Cu (Fm-3m), F-N pair (F on Cu's site and interstitial N), 108-site supercell, 3.21 Å apart, sharing no host neighbours, N beside 6 Cu by r2SCAN (remark: not checked against measurements) → E_bind (> 0 attractive, < 0 repulsive) 0.305 eV
one W atom on free-standing single-layer trigonal-prismatic (1H) MoS2 with one top-face S vacancy, at 2% biaxial tensile strain by HSE06+rVV10 on r2SCAN+rVV10 geometries (remark: the same calculation in r2SCAN+rVV10 missed its lab check) → Eb at the lowest-energy site, relative to the free atom (positive = bound) 5.45 eV, energy of the transition state for crossing the sheet, with the free atom as zero -3.20 eV, energy relative to an adatom on the pristine sheet at its deepest site -1.13 eV, ΔETS for passing through the sheet (ref. adatom on pristine sheet) 1.11 eV
single K atom on defective monolayer h-BN (free-standing, single N vacancy) by rev-vdW-DF2 on r2SCAN+rVV10 geometries (remark: the same calculation in r2SCAN+rVV10 missed its lab check) → Eb at the lowest-energy site, relative to the free atom (positive = bound) 1.25 eV, energy of the transition state for crossing the sheet, with the free atom as zero 6.28 eV, energy relative to an adatom on the pristine sheet at its deepest site -1.03 eV, ΔETS for passing through the sheet (ref. adatom on pristine sheet) 6.50 eV
one K atom on free-standing graphene with a divacancy whose 4 rim atoms are replaced by O by rev-vdW-DF2 on r2SCAN+rVV10 geometries (remark: the same calculation in r2SCAN+rVV10 missed its lab check) → Eb at the lowest-energy site, relative to the free atom (positive = bound) 1.75 eV, energy of the transition state for crossing the sheet, with the free atom as zero 1.55 eV, energy relative to an adatom on the pristine sheet at its deepest site -0.50 eV, ΔETS for passing through the sheet (ref. adatom on pristine sheet) 2.80 eV